Q: What does PET-OMat-S (machine-learned potential) give for Zn₄Pt₄RhIr₃Sc₄ (space group No. 215)?
A: The Voigt–Reuss–Hill shear modulus is 36.19 GPa, the E_VRH is 101.0 GPa, the maximum zone-centre vibrational frequency of the computational cell is 290.0 1/cm, the ScRhPtZn–ScIrPtZn mixing energy (F4̄3m endmembers as reference) is 0.033 meV atom⁻¹ and the Poisson's ratio (Voigt–Reuss–Hill average) is 0.395.

Q: What does PET-OMAD-S (machine-learned potential) give for AlGaSSe₂ (space group No. 9)?
A: The Voigt–Reuss–Hill shear modulus is 20.22 GPa, the E_VRH is 49.48 GPa, the Poisson's ratio (Voigt–Reuss–Hill average) is 0.223, the polycrystalline longitudinal sound velocity is 3.742 km s⁻¹, the polycrystalline shear wave velocity is 2.233 km s⁻¹ and the Debye temperature derived from elastic moduli is 257.0 K.

Q: What does EAM (force field) give for FeCoPt4Ni6 (space group Immm)?
A: The Voigt–Reuss–Hill shear modulus is 57.00 GPa, the E_VRH is 156.2 GPa, the maximum zone-centre vibrational frequency of the computational cell is 275.1 1/cm, the FePt₅Ni₆–FeCo₅Ni₆ mixing energy (Immm endmembers as reference) is -19.84 meV atom⁻¹, the Poisson's ratio (Voigt–Reuss–Hill average) is 0.370 and the polycrystalline longitudinal sound velocity is 4.364 km s⁻¹.

Task: estimate the PET-MAD-S 1.6+D3(BJ) (machine-learned potential) result for GaCuZnBeS₄ (space group No. 82).
Answer: Voigt–Reuss–Hill shear modulus 40.54 GPa, E_VRH 105.1 GPa, maximum zone-centre vibrational frequency of the computational cell 543.3 1/cm, Be₂CuGaS₄–Zn₂CuGaS₄ mixing energy (I4̄2m endmembers as reference) -7.871 meV atom⁻¹, Poisson's ratio (Voigt–Reuss–Hill average) 0.296 and polycrystalline longitudinal sound velocity 5.901 km s⁻¹

Q: What does PET-OMat-S (machine-learned potential) give for Sc₅Sb₄Se (space group No. 71)?
A: The Voigt–Reuss–Hill shear modulus is 35.38 GPa, the E_VRH is 90.41 GPa, the Poisson's ratio (Voigt–Reuss–Hill average) is 0.278, the polycrystalline longitudinal sound velocity is 4.640 km s⁻¹, the polycrystalline shear wave velocity is 2.574 km s⁻¹ and the Debye temperature derived from elastic moduli is 293.5 K.

Q: What does PET-OMat-S (machine-learned potential) give for Al₄Ru₅Co₃Ta₄ (space group No. 215)?
A: The Voigt–Reuss–Hill shear modulus is 94.94 GPa, the E_VRH is 248.2 GPa, the maximum zone-centre vibrational frequency of the computational cell is 349.6 1/cm, the TaCo₂Al–TaRu₂Al mixing energy (Fm3̄m endmembers as reference) is 45.56 meV atom⁻¹, the Poisson's ratio (Voigt–Reuss–Hill average) is 0.307 and the polycrystalline longitudinal sound velocity is 5.571 km s⁻¹.

Q: What does rVV10 give for RhTeBr (space group No. 11)?
A: The Voigt–Reuss–Hill shear modulus is 17.86 GPa, the E_VRH is 46.46 GPa and the Poisson's ratio (Voigt–Reuss–Hill average) is 0.301.

Task: estimate the PET-OMAD-S (machine-learned potential) result for In₄PdPt₂ (space group No. 166).
Answer: Voigt–Reuss–Hill shear modulus 19.44 GPa, E_VRH 54.87 GPa, single-crystal elastic constant C11 111.9 GPa, single-crystal elastic constant C12 99.92 GPa, single-crystal elastic constant C13 87.44 GPa and single-crystal elastic constant C33 166.2 GPa

Task: estimate the PBEsol result for RuSbAs (space group No. 14).
Answer: Voigt–Reuss–Hill shear modulus 95.96 GPa, E_VRH 236.4 GPa, Poisson's ratio (Voigt–Reuss–Hill average) 0.232, polycrystalline longitudinal sound velocity 5.584 km s⁻¹ and polycrystalline shear wave velocity 3.300 km s⁻¹

Q: What does PET-MAD-S 1.6 (machine-learned potential) give for RhRu₄Sc₅ (space group No. 123)?
A: The Voigt–Reuss–Hill shear modulus is 58.49 GPa, the E_VRH is 152.3 GPa, the single-crystal elastic constant C11 is 243.7 GPa, the single-crystal elastic constant C12 is 71.38 GPa, the single-crystal elastic constant C13 is 69.26 GPa and the single-crystal elastic constant C33 is 248.0 GPa.

Task: estimate the PBEsol result for V4O2H7F (space group P1).
Answer: Voigt–Reuss–Hill shear modulus 27.37 GPa, E_VRH 71.86 GPa, maximum zone-centre vibrational frequency of the computational cell 1720 1/cm, maximum local spin moment 1.432 Bohr magnetons, Poisson's ratio (Voigt–Reuss–Hill average) 0.313 and polycrystalline longitudinal sound velocity 5.520 km s⁻¹

Task: estimate the SevenNet-0 (machine-learned potential) result for Pd₄HfSc₃ (space group No. 166).
Answer: Voigt–Reuss–Hill shear modulus 8.12 GPa, E_VRH 23.80 GPa, single-crystal elastic constant C11 144.7 GPa, single-crystal elastic constant C12 113.7 GPa, single-crystal elastic constant C13 99.12 GPa and single-crystal elastic constant C33 141.2 GPa